First-principles data

When the Ag-Ga-Al compound AgGaAl$_{2}$ in C2/c is calculated with r2SCAN, the Im ε$_{inter}$ at ħω = 0.5 eV is 119, the Im ε$_{inter}$ at ħω = 0.75 eV is 84, the Im ε$_{inter}$ at ħω = 1 eV is 58, the Im ε$_{inter}$ at ħω = 1.25 eV is 42, the Im ε$_{inter}$ at ħω = 1.5 eV is 35 and the Im ε$_{inter}$ at ħω = 2 eV is 26.
We ran r2SCAN on the zirconium tin nitride Zr$_{5}$Sn$_{3}$N in P6$_{3}$/mcm and found that its Im ε$_{inter}$ at ħω = 3 eV is 15 and its Im ε$_{inter}$ at ħω = 5 eV is 11.
When the Ni-Cu compound NiCu$_{2}$ in Cmcm is calculated with r2SCAN, the Im ε$_{inter}$ at ħω = 3 eV is 11 and the Im ε$_{inter}$ at ħω = 5 eV is 4.5.
When the Ba-Ir-Pt-Au compound Ba$_{8}$IrPt$_{2}$Au in Cmmm is calculated with r2SCAN, the Im ε$_{inter}$ at ħω = 0.5 eV is 15, the Im ε$_{inter}$ at ħω = 0.75 eV is 28, the Im ε$_{inter}$ at ħω = 1 eV is 24, the Im ε$_{inter}$ at ħω = 1.25 eV is 19, the Im ε$_{inter}$ at ħω = 1.5 eV is 16 and the Im ε$_{inter}$ at ħω = 2 eV is 8.5.
When the magnesium iridium germanide Mg$_{2}$IrGe in P6$_{3}$/mmc is calculated with r2SCAN, the Im ε$_{inter}$ at ħω = 0.5 eV is 1.3, the Im ε$_{inter}$ at ħω = 0.75 eV is 2.6, the Im ε$_{inter}$ at ħω = 1 eV is 14, the Im ε$_{inter}$ at ħω = 1.25 eV is 18, the Im ε$_{inter}$ at ħω = 1.5 eV is 13 and the Im ε$_{inter}$ at ħω = 2 eV is 14.
We ran r2SCAN on the Ti-Mn-Al compound TiMnAl$_{2}$ in Cmcm and found that its Im ε$_{inter}$ at ħω = 0.5 eV is 30, its Im ε$_{inter}$ at ħω = 0.75 eV is 32, its Im ε$_{inter}$ at ħω = 1 eV is 37, its Im ε$_{inter}$ at ħω = 1.25 eV is 32, its Im ε$_{inter}$ at ħω = 1.5 eV is 30 and its Im ε$_{inter}$ at ħω = 2 eV is 21.
We ran r2SCAN on the potassium platinum germanide KPtGe$_{2}$ in Cmcm and found that its Im ε$_{inter}$ at ħω = 0.5 eV is 28, its Im ε$_{inter}$ at ħω = 0.75 eV is 27, its Im ε$_{inter}$ at ħω = 1 eV is 17, its Im ε$_{inter}$ at ħω = 1.25 eV is 17, its Im ε$_{inter}$ at ħω = 1.5 eV is 15 and its Im ε$_{inter}$ at ħω = 2 eV is 11.
When LaGe3 in Cmcm is calculated with r2SCAN, the Im ε$_{inter}$ at ħω = 0.5 eV is 54, the Im ε$_{inter}$ at ħω = 0.75 eV is 45, the Im ε$_{inter}$ at ħω = 1 eV is 41, the Im ε$_{inter}$ at ħω = 1.25 eV is 24, the Im ε$_{inter}$ at ħω = 1.5 eV is 19 and the Im ε$_{inter}$ at ħω = 2 eV is 13.
When AuGe$_{4}$Te$_{5}$ in I4/mmm is calculated with r2SCAN+rVV10, the Im ε$_{inter}$ at ħω = 3 eV is 11 and the Im ε$_{inter}$ at ħω = 5 eV is 2.2.
We ran r2SCAN on PtCd4 in Im-3m and found that its Im ε$_{inter}$ at ħω = 3 eV is 8.8 and its Im ε$_{inter}$ at ħω = 5 eV is 4.5.
We ran r2SCAN on the Zr-Cu-Zn compound ZrCuZn$_{11}$ in C2/m and found that its Im ε$_{inter}$ at ħω = 0.5 eV is 73, its Im ε$_{inter}$ at ħω = 0.75 eV is 53, its Im ε$_{inter}$ at ħω = 1 eV is 39, its Im ε$_{inter}$ at ħω = 1.25 eV is 28, its Im ε$_{inter}$ at ħω = 1.5 eV is 25 and its Im ε$_{inter}$ at ħω = 2 eV is 22.
When the Sc-Pt-Au compound Sc$_{5}$Pt$_{2}$Au in Pbam is calculated with r2SCAN, the Im ε$_{inter}$ at ħω = 0.5 eV is 60, the Im ε$_{inter}$ at ħω = 0.75 eV is 42, the Im ε$_{inter}$ at ħω = 1 eV is 31, the Im ε$_{inter}$ at ħω = 1.25 eV is 27, the Im ε$_{inter}$ at ħω = 1.5 eV is 26 and the Im ε$_{inter}$ at ħω = 2 eV is 12.
When the yttrium gallium nitride Y$_{3}$GaN$_{2}$ in P6$_{3}$/mmc is calculated with r2SCAN, the Im ε$_{inter}$ at ħω = 3 eV is 5.3 and the Im ε$_{inter}$ at ħω = 5 eV is 6.2.
We ran r2SCAN on Ba2SrIn2 in C2/m and found that its Im ε$_{inter}$ at ħω = 3 eV is 9.1 and its Im ε$_{inter}$ at ħω = 5 eV is 3.4.
When Mn2Am2O7 in Fd-3m is calculated with r2SCAN+U, the Im ε$_{inter}$ at ħω = 0.5 eV is 15, the Im ε$_{inter}$ at ħω = 0.75 eV is 17, the Im ε$_{inter}$ at ħω = 1 eV is 9.2, the Im ε$_{inter}$ at ħω = 1.25 eV is 6.8, the Im ε$_{inter}$ at ħω = 1.5 eV is 3.5 and the Im ε$_{inter}$ at ħω = 2 eV is 1.6.
When the Ba-In-Sn compound Ba$_{3}$In$_{9}$Sn$_{2}$ in Immm is calculated with r2SCAN, the Im ε$_{inter}$ at ħω = 3 eV is 13 and the Im ε$_{inter}$ at ħω = 5 eV is 3.8.
When the cesium silver calcium chloride Cs$_{3}$Ag$_{2}$CaCl$_{9}$ in P-3m1 is calculated with r2SCAN+rVV10, the Im ε$_{inter}$ at ħω = 0.5 eV is 20, the Im ε$_{inter}$ at ħω = 0.75 eV is 5.3, the Im ε$_{inter}$ at ħω = 1 eV is 11, the Im ε$_{inter}$ at ħω = 1.25 eV is 4.9, the Im ε$_{inter}$ at ħω = 1.5 eV is 1.5 and the Im ε$_{inter}$ at ħω = 2 eV is 2.5.
We ran r2SCAN on Ni5CuB2 in Immm and found that its Im ε$_{inter}$ at ħω = 0.5 eV is 106, its Im ε$_{inter}$ at ħω = 0.75 eV is 54, its Im ε$_{inter}$ at ħω = 1 eV is 33, its Im ε$_{inter}$ at ħω = 1.25 eV is 27, its Im ε$_{inter}$ at ħω = 1.5 eV is 23 and its Im ε$_{inter}$ at ħω = 2 eV is 17.
When UAsTe in P4/nmm is calculated with r2SCAN+rVV10, the Im ε$_{inter}$ at ħω = 0.5 eV is 26, the Im ε$_{inter}$ at ħω = 0.75 eV is 21, the Im ε$_{inter}$ at ħω = 1 eV is 25, the Im ε$_{inter}$ at ħω = 1.25 eV is 15, the Im ε$_{inter}$ at ħω = 1.5 eV is 9.7 and the Im ε$_{inter}$ at ħω = 2 eV is 7.2.
When the lanthanum gallium oxide La$_{3}$GaO in P4/mmm is calculated with r2SCAN, the Im ε$_{inter}$ at ħω = 3 eV is 8.4 and the Im ε$_{inter}$ at ħω = 5 eV is 4.1.
We ran r2SCAN on the barium bismuth oxide Ba$_{3}$Bi$_{2}$O$_{7}$ in I4/mmm and found that its Im ε$_{inter}$ at ħω = 3 eV is 1.9 and its Im ε$_{inter}$ at ħω = 5 eV is 3.1.
We ran r2SCAN+rVV10 on the nickel thorium selenide NiTh$_{5}$Se$_{4}$ in I4/m and found that its Im ε$_{inter}$ at ħω = 3 eV is 5.9 and its Im ε$_{inter}$ at ħω = 5 eV is 8.7.
When the Y-Pd-In compound YPdIn$_{4}$ in Cmcm is calculated with r2SCAN, the Im ε$_{inter}$ at ħω = 0.5 eV is 74, the Im ε$_{inter}$ at ħω = 0.75 eV is 50, the Im ε$_{inter}$ at ħω = 1 eV is 39, the Im ε$_{inter}$ at ħω = 1.25 eV is 36, the Im ε$_{inter}$ at ħω = 1.5 eV is 39 and the Im ε$_{inter}$ at ħω = 2 eV is 30.
When the La-Pd-Cu compound La$_{2}$Pd$_{5}$Cu$_{5}$ in Pmmm is calculated with r2SCAN, the Im ε$_{inter}$ at ħω = 3 eV is 12 and the Im ε$_{inter}$ at ħω = 5 eV is 6.0.
When the titanium silicide Ti$_{2}$Si$_{3}$ in Fmmm is calculated with r2SCAN, the Im ε$_{inter}$ at ħω = 0.5 eV is 68, the Im ε$_{inter}$ at ħω = 0.75 eV is 46, the Im ε$_{inter}$ at ħω = 1 eV is 35, the Im ε$_{inter}$ at ħω = 1.25 eV is 31, the Im ε$_{inter}$ at ħω = 1.5 eV is 29 and the Im ε$_{inter}$ at ħω = 2 eV is 19.
We ran r2SCAN on YFe4P12 in Im-3 and found that its Im ε$_{inter}$ at ħω = 3 eV is 17 and its Im ε$_{inter}$ at ħω = 5 eV is 19.
We ran r2SCAN on the Cs-Ga compound CsGa$_{7}$ in R-3m and found that its Im ε$_{inter}$ at ħω = 3 eV is 21 and its Im ε$_{inter}$ at ħω = 5 eV is 4.8.
When WTeSe in C2/m is calculated with r2SCAN+rVV10, the Im ε$_{inter}$ at ħω = 3 eV is 11 and the Im ε$_{inter}$ at ħω = 5 eV is 12.
We ran r2SCAN on the Pt-Ag-Zn compound Pt$_{2}$AgZn$_{3}$ in P4/mmm and found that its Im ε$_{inter}$ at ħω = 3 eV is 9.5 and its Im ε$_{inter}$ at ħω = 5 eV is 6.8.
We ran r2SCAN on the rubidium copper selenide Rb$_{3}$Cu$_{8}$Se$_{6}$ in C2/m and found that its Im ε$_{inter}$ at ħω = 0.5 eV is 3.3, its Im ε$_{inter}$ at ħω = 0.75 eV is 1.3, its Im ε$_{inter}$ at ħω = 1 eV is 1.5, its Im ε$_{inter}$ at ħω = 1.25 eV is 1.1, its Im ε$_{inter}$ at ħω = 1.5 eV is 1.7 and its Im ε$_{inter}$ at ħω = 2 eV is 2.9.
We ran r2SCAN on Ta5VFe4 in P4/mmm and found that its Im ε$_{inter}$ at ħω = 3 eV is 20 and its Im ε$_{inter}$ at ħω = 5 eV is 15.
We ran r2SCAN on the Mg-Ag-In compound Mg$_{8}$Ag$_{2}$In in Imm2 and found that its Im ε$_{inter}$ at ħω = 3 eV is 5.9 and its Im ε$_{inter}$ at ħω = 5 eV is 1.2.